Formula & Case & Theory & Remark & 0 K bond dissociation energy [eV] \\
\hline
CrO(OH)2 + O channel of gas-phase CrO2(OH)2 dissociation & - & r2SCAN-D4//ωB97X-D3(BJ) & not checked against measurements; the double hybrid and the other functionals disagree & 5.14 \\
gas-phase dissociation ZnEtCl → ZnCl + C2H5 & - & r2SCAN-D4//ωB97X-D3(BJ) & not checked against measurements & 2.73 \\
the gas-phase dissociation SiPhF3 → SiF3 + Ph & - & ωB97M-V//ωB97X-D3(BJ) & not checked against measurements & 4.78 \\
SOCl + O channel of gas-phase SO2Cl dissociation & - & PBE0-D3(BJ)//ωB97X-D3(BJ) & not checked against measurements & 3.63 \\
loss of CF3 from Al(CF3)2 to give Al(CF3) in the gas phase & - & r2SCAN-D4//ωB97X-D3(BJ) & not checked against measurements & 1.76 \\
the gas-phase dissociation RuOCl → RuCl + O & - & B2GP-PLYP-D3(BJ)//ωB97X-D3(BJ) & not checked against measurements; a ground state's spin is unsure & 4.87 \\
gas-phase dissociation Ta(NtBu)(NEt2)3 → Ta(NEt2)3 + NtBu & - & ωB97M-V//ωB97X-D3(BJ) & not checked against measurements & 6.22 \\
BiF3 + F channel of gas-phase BiF4 dissociation & - & PBE0-D3(BJ)//ωB97X-D3(BJ) & not checked against measurements & 1.05 \\
the gas-phase dissociation Sr(allyl)2 → Sr(allyl) + allyl & - & r2SCAN-D4//ωB97X-D3(BJ) & not checked against measurements & 2.27 \\
SiClI + Br channel of gas-phase SiClBrI dissociation & - & PBE0-D3(BJ)//ωB97X-D3(BJ) & not checked against measurements & 2.40 \\
the gas-phase dissociation WHCl4 → WHCl3 + Cl & - & B2GP-PLYP-D3(BJ)//ωB97X-D3(BJ) & not checked against measurements & 2.99 \\
SrF → Sr + F (gas phase) & - & ωB97M-V//ωB97X-D3(BJ) & not checked against measurements & 5.39 \\
CuCl + Cl channel of gas-phase CuCl2 dissociation & - & r2SCAN-D4//ωB97X-D3(BJ) & not checked against measurements; the double hybrid and the other functionals disagree & 3.20 \\
loss of SiH3 from La(SiH3)3 to give La(SiH3)2 in the gas phase & - & B2GP-PLYP-D3(BJ)//ωB97X-D3(BJ) & not checked against measurements & 2.37 \\
HfH + Cl channel of gas-phase HfHCl dissociation & - & CCSD(T)//ωB97X-D3(BJ) & not checked against measurements & 5.12 \\
the gas-phase dissociation AlCl2(PH3) → AlCl2 + PH3 & - & ωB97M-V//ωB97X-D3(BJ) & not checked against measurements & 0.46 \\
gas-phase dissociation TaCl4(OiPr) → TaCl3(OiPr) + Cl & - & PBE0-D3(BJ)//ωB97X-D3(BJ) & not checked against measurements & 3.92 \\
the gas-phase dissociation CoO(OH) → Co(OH) + O & - & ωB97M-V//ωB97X-D3(BJ) & not checked against measurements; unsure, as CCSD(T) disagrees; spin-contaminated & 4.11 \\
gas-phase dissociation GeMe3(acac) → GeMe3 + acac & acac: acetylacetonato & r2SCAN-D4//ωB97X-D3(BJ) & not checked against measurements & 3.17 \\
loss of OCH2CF3 from TiCl3(OCH2CF3) to give TiCl3 in the gas phase & - & r2SCAN-D4//ωB97X-D3(BJ) & not checked against measurements & 4.13 \\
AuBr → Au + Br (gas phase) & - & PBE0-D3(BJ)//ωB97X-D3(BJ) & not checked against measurements; includes a large, rough spin-orbit shift & 2.60 \\
AsF2 + Br channel of gas-phase AsF2Br dissociation & - & CCSD(T)//ωB97X-D3(BJ) & not checked against measurements & 2.82 \\
the gas-phase dissociation GaH3(CO) → GaH3 + CO & - & CCSD(T)//ωB97X-D3(BJ) & not checked against measurements & 0.28 \\
the gas-phase dissociation Si2H4 → Si2H3 + H & parent molecule: disilene & PBE0-D3(BJ)//ωB97X-D3(BJ) & not checked against measurements & 3.23 \\